Calculated properties

FeSi-type OsSi in P213
functional: HSE06, on the structure from r2SCAN, of the electrons alone, at long wavelengths
HSE06 birefringence: 0.000
refractive index from the HSE06 hybrid functional: 4.132

hafnium tin oxide Hf$_3$SnO$_8$ in P2
functional: r2SCAN+rVV10
maximum M$_2$ (longitudinal acoustic mode): 1.63 10⁻¹⁵ s³/kg
maximum Brillouin figure of merit n⁷p²/(ρv): 16.4 10⁻⁹ m² s/kg
pressure derivative of the average refractive index (dn/dP): 0.05 10⁻³ per GPa
stress-optical constant C$_{max}$: 10.08 per TPa

SrZr(BO3)2 in R-3, temperature: 300
functional: HSE06
κ$_L$ along c at 300 K (HSE06, phonon BTE): 3.49 W/(m·K)

Pr3GaSe2 in C2/m, temperature: 300
functional: Boltzmann equation in r2SCAN
average relative linewidth ⟨Γ/ω⟩ at 300 K from the r2SCAN phonon Boltzmann equation: 0.51 %